{"compound": "amorphous SiBCN with 8% H (modelled as Si28B24N54C8H10)", "system": "reaction B-C + CH3OH → B-OCH3 + H-C of one molecule with one B-C bond, at one 1.53 Å bond picked for a low transition state, with the attacked B bonded to 2 N and 1 C, and the leaving C to 2 B and 2 Si at angles of 86°, 113° and 129° to the bond", "method": "r2SCAN+rVV10", "remark": "not checked against measurements; the glass is a bond-switching model; this glass's gap and easiest reactions may be those of defects", "ΔE(free molecule + empty glass → pre-reaction complex) [eV]": -0.48}
{"compound": "amorphous-phase Hf2Si2O5N2", "system": "reaction Si-N + H2 → Si-H + H-N of one molecule with one Si-N bond, reaction at one 1.78 Å bond selected for a low product state, where the attacked Si has 3 O and 1 N ligands and the departing N binds 3 Si at 116° and 120° to that bond", "method": "r2SCAN+rVV10", "remark": "not checked against measurements; a learned potential made the glass; the search is unsure in glasses with a metal", "ΔE(free molecule + empty glass → pre-reaction complex) [eV]": 0.35}
{"compound": "amorphous GeSe2", "system": "reaction Ge-Se + H2S → Ge-SH + H-Se of one molecule with one Ge-Se bond, at one 2.4 Å bond picked for a low transition state, with the attacked Ge bonded to 4 Se, and the leaving Se to 2 Ge at an angle of 81° to the bond", "method": "r2SCAN on r2SCAN+rVV10 geometries", "remark": "not checked against measurements; a learned potential made the glass", "ΔE(free molecule + empty glass → pre-reaction complex) [eV]": -0.14}
{"compound": "amorphous Si40O40N18C10H14 cell representing SiOCN with 11 at.% H", "system": "reaction Si-O + HCl → Si-Cl + H-O of one molecule with one Si-O bond, one typical site, d(Si–O) = 1.66 Å, ∠Si–O–Si = 120°, attacked Si coordination 2 O + 1 N + 1 C, leaving O coordination 2 Si", "method": "r2SCAN+rVV10", "remark": "not checked against measurements; the glass is a bond-switching model", "ΔE(free molecule + empty glass → pre-reaction complex) [eV]": -0.11}